PET-MAD-S 1.6 (machine-learned potential) gives ZnO (F-43m) a direction-averaged lattice contribution to the thermal conductivity at 300 K of 63.90 W/(m·K) and a κ_l,avg (300 K, no isotope scattering) of 72.22 W/(m·K). Experiment gives ZnO (hexagonal, P63mc) a thermal conductivity of 54 W/(m K) (300 K, mean over crystal axes).